formula, case, functional, remark, initial-state contribution to the O 1s binding energy shift from the average over O atoms in the defect-free film [eV], "O 1s BE shift (initial state only, same atom, defective minus pristine) [eV]"
low-density a-InGaZnO4 model with ρ = 4.75 g·cm⁻³, "O atom (bonded to 1 In, 1 Ga and 1 Zn; 3.63 Å from the defect) at interstitial H (charge -1; as a hydroxyl; nearest metals Ga at 2.4 Å, In at 2.5 Å, Zn at 2.7 Å, In at 2.9 Å and In at 3.0 Å)", DFT (r2SCAN), "not checked against measurements; a learned potential made the glass; metals trap two of the electrons, and in HSE06 such forms are almost never as stable as charge +1; without the cell's charged background, about 0.2 eV higher per unit of positive charge; with the core hole its sign may differ", -0.07, 0.03